DFT results

Formula & Case & Method & Mean d_S-Ru at the adsorbate-surface interface [angstrom] & Mean Bader charge of the largest adsorbed fragment of a molecule [e] & Shift in the slab cell's dipole moment on inhibitor coverage, relative to the uninhibited surface (positive end towards vacuum counted as positive) [e Å] \\
\hline
clean Ru(0001) surface & inhibitor layer of CF3C2H4SH (bound by CF3C2H4SH → C3H4SF3* + ½ H2), A = 1.57 nm², θ = 0.6 molecules nm⁻² & r2SCAN+rVV10 & 2.29 & -0.29 & 0.05 \\